Calculated properties

clean 2×1-reconstructed Ge(001) surface, band of the Ge-Si stretch of SiH2 bonded to Ge and Si (one mode per cell) at the reacting site after the step Si2H6(g) → Si2H5* + H* (at neighbouring atoms of two dimers in one row (bare Ge and bare Ge)), lateral cell size 2.6 nm² / rev-vdW-DF2 (remark: not checked against measurements; the product may have lower forms) / integrated IR absorption intensity per cell, polarised along the surface normal: 0.1 km/mol
a-HfO₂ and a-SiO₂ between two TiN(001) electrodes (+1.7 O/nm²), Ti atom (bonded to 5 N at 2.08 to 2.15 Å and 1 O at 2.14 Å; bonded to the added O; 2.1 Å into the electrode from the electrode's outer plane against the amorphous SiO2) at O on N's site (4.2 Å into the electrode from the electrode's outer plane against the amorphous HfO2) in a stack / LAK ΔSCF on r2SCAN geometries (remark: atoms' shifts narrowly missed their lab check; one small model of the interface) / ΔE_B(Ti 2p) relative to the same atom in the defect-free system: -0.02 eV
gaseous MnI(CO)3⁻, doublet, anion of: tricarbonyliodomanganese / ωB97X-D3(BJ) / ∠(C–Mn–I)_max: 135 deg
OH-terminated amorphous SiO₂ (4.1 OH nm⁻²), C atom (in a molecule with no bond to the surface; bonded to 3 H and C) of intact adsorbed Si(nPr)Cl3, adsorbate coverage of 0.69 per nm² / PBEsol ΔSCF on r2SCAN+rVV10 geometries (remark: its lab check passed, but had no case like this; one small patch, and a learned potential made the glass; the surface is metastable, as it has a lower form) / BE(C 1s) relative to E_vac of the surface prior to adsorption (single-line experimental calibration): 289.44 eV
bare Ru(0001), reaction [C4H7O]* + Ru(dmbd)(CO)3 → [C4H7O]Ru(dmbd)(CO)2* + CO (Ru(dmbd)(CO)3 = tricarbonyl(2,3-dimethylbutadiene)ruthenium) at a full inhibitor layer of butanal (bound by butanal → C4H7O* + ½ H2; 3.8 per nm²), 1.57 nm² cell / optB88-vdW//r2SCAN+rVV10 (remark: not checked against measurements; from a constrained structure, not a true saddle; the constraint may raise the top; the products lie above the transition state) / saddle-point energy relative to the isolated reactants: 1.57 eV
a-InGaZnO₄ obtained at a quenching rate of 270 K ps⁻¹, Ga atom (bonded to 4 O; 3.15 Å from the defect) at an O vacancy holding one H (charge +1; as H on metal; the missing O was bonded to 1 In, 1 Ga and 1 Zn; nearest metals Ga at 1.8 Å, Zn at 1.9 Å, In at 2.2 Å, Zn at 3.2 Å and Ga at 3.2 Å) / r²SCAN (remark: such values missed their lab check; a learned potential made the glass; the sign means little, as η is near 1) / ⁷¹Ga quadrupole coupling constant (C_Q): -18.0 MHz / quadrupole asymmetry parameter η: 0.95
CaTiO₃ (perovskite, 8 f.u. cell, 3 Y in place of Ca, 3 Al in place of Ti), single SQS, zero stress, space group P1, pseudocubic axes with a ≤ b ≤ c / DFT-LDA (remark: the same calculation in r2SCAN+rVV10 missed its lab check; the perovskite cell's tilts and polarity may come from its cation order; the cell is polar, so this may be a frozen ferroelectric's response) / soft phonon frequency for polarization along a: 125 1/cm / soft-mode frequency ω_s in the b direction: 125 1/cm / polar soft-mode frequency ω_SM along c: 288 1/cm / soft-mode fraction of the ionic dielectric constant along a: 0.13 / soft-mode fraction of the ionic dielectric tensor component ε_ion,bb: 0.07 / relative contribution of the soft mode to the lattice dielectric constant along c: 0.07
gas-phase reaction CH3C(O)OH + cyclo[OSiH2OSiH2OSiH2OSiH2] → CH3C(O)OSiH2OSiH2OSiH2OSiH2OH, second reactant: a molecular model of a siloxane ring of four Si; surface modeled: silica / ωB97M-V//ωB97X-D3(BJ) / Eckart tunneling coefficient of the highest-lying transition state at 100 °C: 1 / Eckart tunneling coefficient of the highest-lying transition state at 200 °C: 1 / Eckart tunneling coefficient of the highest-lying transition state at 300 °C: 1 / Eckart tunneling coefficient of the highest-lying transition state at 400 °C: 1